{"compound": "(111)-oriented silicon with 66.7% F and 33.3% H surface coverage", "method": "VASP (PBE)", "energy change upon grafting [eV per site]": -0.580, "ionization energy I [eV]": 6.03, "electron affinity [eV]": 5.46}
{"compound": "ordered CuGa0.5Al0.5O2", "space_group": "C2/m", "method": "HSE", "computed direct gap Eg^dir [eV]": 3.14, "crystallographic density Dx [g/cm³]": 5.70, "signed distance to the hull of all other phases (positive above) [meV/atom]": 8}